Simulation summary

SrPtSb (strontium platinum antimonide) [#187], neutral hydrogen interstitial (H<sub>i</sub>), 24-atom simulation cell by AM05 → average DOS within approximately ±0.4 eV of the Fermi level 0.489 states/eV per atom
YScTi2O7 [C2], N substituting for O (site 3 of 4), 7.14% N by r2SCAN meta-GGA → net spin magnetisation per cell 1 μB, maximum local spin moment 0.563 μB
RaO [P63/mmc], (11-20) surface, 3.9 Å film by r2SCAN meta-GGA → conduction band minimum below the vacuum level 0.8 eV
Li<sub>2</sub>SrAsH [#63], (100) facet, d<sub>slab</sub> = 8.4 Å by SG4 → surface energy 0.7 J/m2
NbW<sub>3</sub>S<sub>7</sub>Te [#156], neutral vacancy on the sulfur sublattice (V<sub>S</sub>) (site 1 of 7), 36-atom supercell, referenced to the pure elements by MACE-MPA-0 (machine-learned potential) (remark: doubtful: it includes the strain energy of another functional's geometry) → defect formation energy 3.0 eV
Ni<sub>2</sub>AuIn<sub>2</sub> intermetallic [#127], (100) facet, d<sub>slab</sub> = 13.7 Å by HSE06 hybrid DFT → average DOS within approximately ±0.2 eV of the Fermi level 0.390 states/eV per atom
VCr<sub>5</sub> intermetallic [#65], (010) facet, d<sub>slab</sub> = 12.0 Å by DFT (PBEsol) → vacuum work function 4.9 eV
In<sub>4</sub>Ga<sub>2</sub>Te<sub>3</sub>Se<sub>3</sub> [#156] by PBEsol+D3(BJ) → computed widest DOS gap near the Fermi level E<sub>F</sub> 0.207 eV, computed highest occupied to lowest unoccupied eigenvalue gap 0.207 eV